1. α-AlF3 (01-12) surface with one additional AlF3 unit on it, added Al atom (originally bonded to 5 F) carrying 1 acnac (the surface has 1 F fewer; acnac = 4-iminopent-2-en-2-olate), cell area 1.92 nm²: r2SCAN+rVV10 (remark: a state may be metastable) Bader partial charge on the aluminum atom 2.62 e, Σq_Bader over the ligands -0.78 e, distance the Al atom is displaced outwards 0.57 angstrom, shortest surface bond of the Al atom 1.73 angstrom, residual coordination number of the Al atom to the surface 2